transition-state theory on RPBE with r²SCAN+rVV10's prefactor run on a single Al adatom at a B step (with a triangular microfacet) of Cu(111) (remark: the same calculation in r2SCAN+rVV10 missed its lab check on barriers; the adatom is metastable, as it's lower once it enters or rearranges the surface) finished: ledge-diffusion hop rate per path along the step bottom at 25 °C = 9.2e+07 s⁻¹, ledge-diffusion hop rate per path along the step bottom at 100 °C = 7.7e+08 s⁻¹, ledge-diffusion hop rate per path along the step bottom at 250 °C = 8.8e+09 s⁻¹, ledge-diffusion hop rate per path along the step bottom at 400 °C = 3.4e+10 s⁻¹
transition-state theory on RPBE with r²SCAN+rVV10's prefactor run on single Ir adatom at an A-type step on Ir(111) with 50% Cu in the edge row, at every other site (remark: the same calculation in r2SCAN+rVV10 missed its lab check on barriers; the added element's arrangement is assumed) finished: ledge-diffusion hop rate per path along the step bottom at 25 °C = 6.6e-10 s⁻¹, ledge-diffusion hop rate per path along the step bottom at 100 °C = 1.6e-05 s⁻¹, ledge-diffusion hop rate per path along the step bottom at 250 °C = 1.5 s⁻¹, ledge-diffusion hop rate per path along the step bottom at 400 °C = 900 s⁻¹
transition-state theory on RPBE with PBEsol's prefactor run on a single Rh adatom at a B step (with a triangular microfacet), with Mn in every second site of its edge, of Rh(111) (remark: the same calculation in r2SCAN+rVV10 missed its lab check on barriers; the adatom is metastable, as it's lower once it enters or rearranges the surface; the added element's arrangement is assumed) finished: ledge-diffusion hop rate per path along the step bottom at 25 °C = 11000 s⁻¹, ledge-diffusion hop rate per path along the step bottom at 100 °C = 460000 s⁻¹, ledge-diffusion hop rate per path along the step bottom at 250 °C = 3.3e+07 s⁻¹, ledge-diffusion hop rate per path along the step bottom at 400 °C = 3.6e+08 s⁻¹
transition-state theory on RPBE with r²SCAN+rVV10's prefactor run on Mo adatom at a close-packed step on Mo(110) with Sb at alternate step-edge sites (remark: the same calculation in r2SCAN+rVV10 missed its lab check on barriers; the adatom is metastable, as it's lower once it enters or rearranges the surface; the added element's arrangement is assumed) finished: ledge-diffusion hop rate per path along the step bottom at 25 °C = 3.0 s⁻¹, ledge-diffusion hop rate per path along the step bottom at 100 °C = 700 s⁻¹, ledge-diffusion hop rate per path along the step bottom at 250 °C = 350000 s⁻¹, ledge-diffusion hop rate per path along the step bottom at 400 °C = 1.1e+07 s⁻¹
transition-state theory on PBEsol run on lone Rh adatom on stepped Ru(0001) at the B step (triangular microfacet) (remark: the same calculation in r2SCAN+rVV10 missed its lab check on barriers) finished: ledge-diffusion hop rate per path along the step bottom at 25 °C = 160 s⁻¹, ledge-diffusion hop rate per path along the step bottom at 100 °C = 16000 s⁻¹, ledge-diffusion hop rate per path along the step bottom at 250 °C = 2.9e+06 s⁻¹, ledge-diffusion hop rate per path along the step bottom at 400 °C = 5.3e+07 s⁻¹